When SiO2 in No. 122 (compare: structure) is calculated with PBEsol against the same structure relaxed again, the relative energy ΔE_PBEsol referenced to the lower-energy structure reported for the trial is 314 meV per atom.

When CaSO4 in P-6 (compare: structure) is calculated with PBEsol against the same structure relaxed again, the relative energy ΔE_PBEsol referenced to the lower-energy structure reported for the trial is 466 meV per atom.